| Formula | Symmetry | Method | Mean distance from the Hf site to its 6 nearest neighbours [Å] |
|---|---|---|---|
| Ti2HfS4Se2 | Cm | r2SCAN+D3(BJ) | 2.536 |